Simulation summary

formula	space group	system	method	remark	result
skutterudite As3Ir	-	As vacancy defect (VAs)	r²SCAN with HSE06 band edges	further charges may be stable	(−/2−) charge transition level above the VBM 0.18 eV; (−/2−) charge transition level below the CBM 0.57 eV
ferroelectric orthorhombic O2Zr	-	Mo dopant on a Zr site (MoZr)	HSE06 hybrid DFT	-	FWHM at 300 K of the luminescence from electron capture by a centre of charge +1 0.70 eV
zinc-blende GeSi	-	Ge vacancy defect adjacent to a B dopant on a Ge site (VGe–BGe), an ordered alloy	HSE06 hybrid DFT	B_Ge–v_Ge(0) can rearrange into a lower defect; B_Ge–v_Ge(-1) can rearrange into a lower defect	(0/−) charge transition level above the VBM 0.45 eV; (0/−) charge transition level below the CBM 0.65 eV
O8P2Sn3(001) slab	P21/c	Sn-terminated, with O beneath, from the bulk band edges	r2SCAN meta-GGA	-	E_vac − E_CBM 2.24 eV